Simulation summary

Crystal, System, Functional, Result
transition state of the gas-phase protolysis Al(CH3CH(CH3)O)(CH3)2 + HCOOH → Al(CH3CH(CH3)O)(HCOO)(CH3) + CH4, along the singlet reaction coordinate, ωB97X-D3(BJ), Al-C distance (breaking bond) 2.08 angstrom; MBO(Al–C) for the breaking bond 0.72; H-O distance (breaking bond) 1.16 angstrom; MBO(H–O) for the breaking bond 0.55; forming Al–O bond length 1.90 angstrom; Mayer bond order of the forming Al-O bond 0.63
gaseous Al(CH2tBu)Cl2⁻, "doublet, anion of: dichloro(neopentyl)aluminium", ωB97X-D3(BJ), Al–C interatomic distance (central atom to ligand) 2.003 angstrom; Al–Cl interatomic distance (central atom to ligand) 2.220 angstrom; smallest C–Al–Cl bond angle 105 deg; max. bond angle C-Al-Cl 108 deg; θ(Cl–Al–Cl) 106 deg